Calculations on NaSb3O4Cl2 (Amm2) with AMSET without the carriers' screening of phonons (r²SCAN's bands fitted to HSE06's, with spin-orbit coupling) yield a POP share of the total electron scattering rate at 600 K (pure crystal) of 95 %, a best-to-worst-axis S²σ ratio at 600 K from AMSET, at the electron concentration that maximizes the best-axis S²σ of 357.8, an n-type PF_max at 600 K (AMSET, best axis) of 4.6 μW/(cm K²), an electron conductivity σ_n at 600 K (10¹⁹ electrons/cm³, AMSET) of 9 S/cm and an AMSET carrier mobility at an n-type doping level of 10¹⁹ cm⁻³ and T = 600 K of 5 cm²/Vs. With AMSET without the carriers' screening of phonons (r²SCAN's bands fitted to HSE06's, with spin-orbit coupling), we obtain for AgAlSeS (Cc) a POP share of the total electron scattering rate at 600 K (pure crystal) of 91 %, a best-to-worst-axis S²σ ratio at 600 K from AMSET, at the electron concentration that maximizes the best-axis S²σ of 1.0, an n-type PF_max at 600 K (AMSET, best axis) of 4.5 μW/(cm K²), an electron conductivity σ_n at 600 K (10¹⁹ electrons/cm³, AMSET) of 104 S/cm and an AMSET carrier mobility at an n-type doping level of 10¹⁹ cm⁻³ and T = 600 K of 65 cm²/Vs. Calculations on Ca3SnSe4 (P4/mmm) with AMSET without the carriers' screening of phonons (r²SCAN's bands fitted to HSE06's, with spin-orbit coupling) yield a POP share of the total electron scattering rate at 600 K (pure crystal) of 97 %, a best-to-worst-axis S²σ ratio at 600 K from AMSET, at the electron concentration that maximizes the best-axis S²σ of 318.8, an n-type PF_max at 600 K (AMSET, best axis) of 9.2 μW/(cm K²), an electron conductivity σ_n at 600 K (10¹⁹ electrons/cm³, AMSET) of 69 S/cm and an AMSET carrier mobility at an n-type doping level of 10¹⁹ cm⁻³ and T = 600 K of 43 cm²/Vs. Calculations on ordered AgIn0.5Ga0.5S2 (I-4) with AMSET without the carriers' screening of phonons (r²SCAN's bands fitted to HSE06's, with spin-orbit coupling) yield a POP share of the total electron scattering rate at 600 K (pure crystal) of 93 %, a best-to-worst-axis S²σ ratio at 600 K from AMSET, at the electron concentration that maximizes the best-axis S²σ of 1.0, an n-type PF_max at 600 K (AMSET, best axis) of 4.3 μW/(cm K²), an electron conductivity σ_n at 600 K (10¹⁹ electrons/cm³, AMSET) of 122 S/cm and an AMSET carrier mobility at an n-type doping level of 10¹⁹ cm⁻³ and T = 600 K of 76 cm²/Vs.